First-principles data

Calculations on dissociative electron ionisation of an isolated CH$_2$FCl molecule giving neutral CH$_2$Cl, F⁺ and 2 outgoing electrons with r²SCAN-D4//ωB97X-D3(BJ) yield a thermochemical threshold energy at 0 K of 22.04 eV.
Calculations on dissociative electron ionisation of an isolated TiI molecule into Ti⁺, neutral I and 2 outgoing electrons with PBE0-D3(BJ)//ωB97X-D3(BJ) (remark: not checked against measurements; includes a large, rough spin-orbit shift) yield a thermochemical threshold energy at 0 K of 9.76 eV.
With ωB97M-V//ωB97X-D3(BJ), we obtain for the dipolar dissociation (DD) channel e⁻ + FeOCl → Cl⁻ + [FeO]⁺ + e⁻ (gas phase) (remark: not checked against measurements; a ground state's spin is unsure) a thermochemical threshold energy at 0 K of 9.02 eV.
With PBE0-D3(BJ)//ωB97X-D3(BJ), we obtain for the gas-phase dissociative ionization e⁻ + SeEtCl → SeCl⁺ + C2H5 + 2 e⁻ (remark: not checked against measurements) a thermochemical threshold energy at 0 K of 11.82 eV.
With B2GP-PLYP-D3(BJ)//ωB97X-D3(BJ), we obtain for the gas-phase dissociative ionization e⁻ + Si(OH)(OtBu)3 → Si(OtBu)3 + OH⁺ + 2 e⁻ (remark: not checked against measurements) a thermochemical threshold energy at 0 K of 18.78 eV.
Calculations on the Br-loss channel forming LaBr(NH$_2$)⁻ in DEA to gaseous LaBr$_2$(NH$_2$) with r²SCAN-D4//ωB97X-D3(BJ) (remark: not checked against measurements) yield a thermochemical threshold energy at 0 K of 4.04 eV.
With ωB97M-V//ωB97X-D3(BJ), we obtain for the gas-phase dissociative electron attachment e⁻ + Rh(thd)(CO)2 → Rh(thd)(CO)⁻ + CO (thd: 2,2,6,6-tetramethyl-3,5-heptanedionato) (remark: not checked against measurements) a thermochemical threshold energy at 0 K of 0.51 eV.
Calculations on the gas-phase dissociative electron attachment e⁻ + PhNHMe → C6H6N (SMILES [NH]c1ccccc1) + CH3⁻ (parent molecule: N-methylaniline) with ωB97M-V//ωB97X-D3(BJ) (remark: not checked against measurements) yield a thermochemical threshold energy at 0 K of 3.06 eV.
With PBE0-D3(BJ)//ωB97X-D3(BJ), we obtain for the gas-phase ion-pair formation e⁻ + ReOF2 → ReF2⁺ + O⁻ + e⁻ (remark: not checked against measurements) a thermochemical threshold energy at 0 K of 14.31 eV.
With CCSD(T)//ωB97X-D3(BJ), we obtain for the gas-phase dissociative ionization e⁻ + AsHMe2 → AsMe2 + H⁺ + 2 e⁻ (remark: not checked against measurements) a thermochemical threshold energy at 0 K of 16.66 eV.
Calculations on the gas-phase dissociative ionization e⁻ + NCl3 → NCl2 + Cl⁺ + 2 e⁻ with PBE0-D3(BJ)//ωB97X-D3(BJ) (remark: not checked against measurements) yield a thermochemical threshold energy at 0 K of 14.33 eV.
Calculations on dissociative electron attachment to gas-phase (SiH$_3$)$_2$O yielding H⁻ and SiH$_2$(OSiH$_3$) with B2GP-PLYP-D3(BJ)//ωB97X-D3(BJ) (remark: not checked against measurements) yield a thermochemical threshold energy at 0 K of 3.35 eV.
With CCSD(T)//ωB97X-D3(BJ), we obtain for the gas-phase dissociative ionization e⁻ + NiHBr → NiH + Br⁺ + 2 e⁻ (remark: not checked against measurements) a thermochemical threshold energy at 0 K of 14.48 eV.
Calculations on the gas-phase dissociative electron attachment e⁻ + GeCl2(NHMe2) → GeCl2⁻ + HNMe2 with PBE0-D3(BJ)//ωB97X-D3(BJ) (remark: not checked against measurements) yield a thermochemical threshold energy at 0 K of -0.31 eV.
With B2GP-PLYP-D3(BJ)//ωB97X-D3(BJ), we obtain for the gas-phase dissociative electron attachment e⁻ + HfCpF2 → HfF2⁻ + Cp (remark: not checked against measurements) a thermochemical threshold energy at 0 K of 3.61 eV.
Calculations on the gas-phase dissociative electron attachment e⁻ + WO(NMe2)2 → W(NMe2)2 + O⁻ with PBE0-D3(BJ)//ωB97X-D3(BJ) (remark: not checked against measurements; a ground state's spin is unsure) yield a thermochemical threshold energy at 0 K of 6.46 eV.
Calculations on the gas-phase dissociative ionization e⁻ + Me2C=CH2 → CH3CCH2⁺ + CH3 + 2 e⁻ (parent molecule: isobutene) with CCSD(T)//ωB97X-D3(BJ) yield a thermochemical threshold energy at 0 K of 11.76 eV.
Calculations on the gas-phase dissociative electron attachment e⁻ + AlMe → Al⁻ + CH3 with PBE0-D3(BJ)//ωB97X-D3(BJ) (remark: not checked against measurements) yield a thermochemical threshold energy at 0 K of 2.43 eV.
Calculations on the gas-phase electron-impact dissociative ionization e + SeO$_2$Br → SeOBr⁺ + O + 2e with B2GP-PLYP-D3(BJ)//ωB97X-D3(BJ) (remark: not checked against measurements) yield a thermochemical threshold energy at 0 K of 11.66 eV.
Calculations on e + Nb(NH$_2$)$_2$ → NH$_2$ + Nb(NH$_2$)+ + 2e (dissociative ionization, gas phase) with ωB97M-V//ωB97X-D3(BJ) (remark: not checked against measurements) yield a thermochemical threshold energy at 0 K of 10.45 eV.
Calculations on the gas-phase dissociative ionization e⁻ + AlF3(SMe2) → AlF3 + Me2S⁺ + 2 e⁻ with CCSD(T)//ωB97X-D3(BJ) (remark: not checked against measurements) yield a thermochemical threshold energy at 0 K of 9.90 eV.
With B2GP-PLYP-D3(BJ)//ωB97X-D3(BJ), we obtain for dissociative electron ionisation of an isolated AlH$_2$F molecule giving neutral AlH$_2$, F⁺ and 2 outgoing electrons (remark: not checked against measurements) a thermochemical threshold energy at 0 K of 24.14 eV.
Calculations on the gas-phase dissociative ionization e⁻ + ZrCl2(OEt) → ZrCl2⁺ + OEt + 2 e⁻ with B2GP-PLYP-D3(BJ)//ωB97X-D3(BJ) (remark: not checked against measurements; a structure keeps a stray imaginary mode) yield a thermochemical threshold energy at 0 K of 12.61 eV.
Calculations on the gas-phase dissociative electron attachment e⁻ + TeHMe → TeH + CH3⁻ with r²SCAN-D4//ωB97X-D3(BJ) (remark: not checked against measurements) yield a thermochemical threshold energy at 0 K of 2.16 eV.
With CCSD(T)//ωB97X-D3(BJ), we obtain for dissociative electron attachment to gas-phase TaFCl$_3$ yielding F⁻ and TaCl$_3$ (remark: not checked against measurements; a ground state's spin is unsure) a thermochemical threshold energy at 0 K of 2.46 eV.
With B2GP-PLYP-D3(BJ)//ωB97X-D3(BJ), we obtain for the gas-phase dissociative electron attachment e⁻ + HfBr(NMe2)2 → Hf(NMe2)2⁻ + Br (remark: not checked against measurements) a thermochemical threshold energy at 0 K of 4.64 eV.
With PBE0-D3(BJ)//ωB97X-D3(BJ), we obtain for the gas-phase dissociative ionization e⁻ + SiEtCl3 → SiEtCl2 + Cl⁺ + 2 e⁻ (remark: not checked against measurements) a thermochemical threshold energy at 0 K of 17.66 eV.
With r²SCAN-D4//ωB97X-D3(BJ), we obtain for the gas-phase dissociative ionization e⁻ + LaCl3(NHMe2) → LaCl2(NHMe2)⁺ + Cl + 2 e⁻ (remark: not checked against measurements) a thermochemical threshold energy at 0 K of 10.60 eV.
With CCSD(T)//ωB97X-D3(BJ), we obtain for the dipolar dissociation (DD) channel e⁻ + ZrCl(OH)$_3$ → Cl⁻ + [Zr(OH)$_3$]⁺ + e⁻ (gas phase) (remark: not checked against measurements) a thermochemical threshold energy at 0 K of 8.00 eV.
With PBE0-D3(BJ)//ωB97X-D3(BJ), we obtain for the dissociative (e,2e) ionization of gas-phase CH$_2$FCN to CN⁺ and neutral CH$_2$F (parent molecule: fluoroacetonitrile) a thermochemical threshold energy at 0 K of 18.96 eV.
Calculations on dissociative electron ionisation of an isolated RuOCl molecule giving neutral RuCl, O⁺ and 2 outgoing electrons with r²SCAN-D4//ωB97X-D3(BJ) (remark: not checked against measurements; a ground state's spin is unsure) yield a thermochemical threshold energy at 0 K of 18.89 eV.
Calculations on the gas-phase dissociative ionization e⁻ + B(vinyl)2 → B(vinyl)⁺ + C2H3 + 2 e⁻ with B2GP-PLYP-D3(BJ)//ωB97X-D3(BJ) (remark: not checked against measurements; spin-contaminated) yield a thermochemical threshold energy at 0 K of 12.43 eV.